First-principles data

4H-SiC in P63mc, Ca on Si's site, 4H polytype, charge 0, spin 1, on the quasi-cubic site of Si, about Cs symmetry, nucleus: Si with 4 C at 1.87 to 1.89 Å, 4.49 Å from the atom with the most spin, mean of 2 alike | r2SCAN on HSE06 geometries | net spin on the atom (in its Voronoi cell): 0.009 electrons
monoclinic HfO2, F_O–Nb_Hf complex, charge +1, spin 1/2, on the O site with 3 Hf at a mean 2.08 Å, about C1 symmetry, nucleus: F with 2 Hf at 2.13 to 2.25 Å and 1 Nb at 2.22 Å, part of the defect, 2.22 Å from the atom with the most spin | hybrid DFT (HSE06) | net spin on the atom (in its Voronoi cell): 0.034 electrons | net p spin on the atom (in its PAW sphere): 0.006 electrons